DFT results

vdW-DF-cx gives WSe3 [Pm-3m] (+2.4% biaxial strain in the (001) plane, other dimensions held) (remark: doubtful) an energy relative to the unstrained cell of 18.57 meV/atom. EAM (force field) predicts that Ta₃WCo₂ [Fmm2, no. 42] (+1.5% biaxial strain in the (001) plane, other dimensions held) has an energy relative to the unstrained cell of 9.029 meV/atom and a mean in-plane stress, positive in tension of 6.169 GPa. GGA-PBEsol predicts that Rb2BiSbO4 [C2] (-3% uniaxial strain along [100]) has an energy relative to the unstrained cell of 2.086 meV/atom and a uniaxial stress, positive in tension of -1.066 GPa. DFT-LDA gives ZrTiS4 [P-3m1] (-2.25% biaxial strain in the (0001) plane, other dimensions held) an energy relative to the unstrained cell of 12.40 meV/atom and a mean in-plane stress, positive in tension of -4.288 GPa. r2SCAN meta-GGA predicts that AlBNP [Pmc2₁, no. 26] (-1.5% biaxial strain in the (100) plane) has an energy relative to the unstrained cell of 6.472 meV/atom and a mean in-plane stress, positive in tension of -5.886 GPa. vdW-DF-C09 predicts that Cd2HgZnS4 [R3m] (+3% uniaxial strain along [1-100], other dimensions held) has an energy relative to the unstrained cell of 5.618 meV/atom and a uniaxial stress, positive in tension of 2.489 GPa. SCAN+rVV10 gives monoclinic arsenic tritelluride (-1.5% uniaxial strain along [001]) an energy relative to the unstrained cell of 0.837 meV/atom and a uniaxial stress, positive in tension of -0.562 GPa. r2SCAN+D4 gives CsK3Cl4 [Cmmm] (+1.5% biaxial strain in the (010) plane) an energy relative to the unstrained cell of 2.110 meV/atom and a mean in-plane stress, positive in tension of 0.636 GPa. AM05 predicts that Ca₃AlO [Pm3̄m, no. 221] (+0.5% uniaxial strain along [110]) (remark: doubtful: the k-mesh, or the interpolation on it, may be too coarse) has an energy relative to the unstrained cell of 0.135 meV/atom and a uniaxial stress, positive in tension of 0.439 GPa. r2SCAN meta-GGA gives Cu₄Hg₂SiGeS₈ [Pm, no. 6] (+0.5% uniaxial strain along [100]) an energy relative to the unstrained cell of 0.183 meV/atom and a uniaxial stress, positive in tension of 0.603 GPa. HSE06 hybrid DFT predicts that In₅As₄Sb [R3m, no. 160] (+0.75% uniaxial strain along [11-20]) has an energy relative to the unstrained cell of 0.325 meV/atom and a uniaxial stress, positive in tension of 0.531 GPa. spline MEAM (force field) gives BC8 silicon (-3% biaxial strain in the (001) plane) an energy relative to the unstrained cell of 26.20 meV/atom and a mean in-plane stress, positive in tension of -7.769 GPa.